DFT results

## tetragonal Hg₂SnGeP₄ (I-4)
TASK results
average electron effective mass: 0.06 mₑ

## KAuCdS2 (P2/c)
DFT-PBEsol results
average electron effective mass: 0.41 mₑ

## triclinic C₁₀H₆Cl₆N₂O₂ (P-1)
rVV10 results
average electron effective mass: 1.35 mₑ

## orthorhombic GaB₃N₄ (Imm2), at a pressure of 8 GPa
r²SCAN+D3(BJ) results
average electron effective mass: 0.40 mₑ

## triclinic SnPbCd₂Br₄I₄ (P-1), +0.75% (100) biaxial strain
r²SCAN+rVV10 results
average electron effective mass: 0.37 mₑ

## tetragonal CaAl₂Te₄ (I422), +2% (110) biaxial strain
DFT-PBEsol results
average electron effective mass: 0.28 mₑ

## orthorhombic SrInGaO₄ (Imma)
DFT-PBEsol results
average electron effective mass: 0.28 mₑ

## monoclinic Ga₂Te₂ClBr (Cm)
DFT (LDA) results
remark: doubtful
average electron effective mass: 0.39 mₑ

## hexagonal BiSF (P6₃mc), keeping the BiSeF lattice
GLLB-SC results
average electron effective mass: 0.56 mₑ

## orthorhombic PbHg₄SeTe₄ (Imm2)
DFT-r2SCAN results
average electron effective mass: 0.30 mₑ

## monoclinic C₄H₉N₇ (P2₁/m), at a pressure of 8 GPa
r²SCAN+rVV10 results
average electron effective mass: 2.24 mₑ

## monoclinic K₃AsP₂ (C2/c)
DFT (LDA) results
average electron effective mass: 1.13 mₑ